formula; space group; theory; bulk modulus [GPa]
tetragonal AuPtCa4; P4/mmm; vdW-DF-C09; 46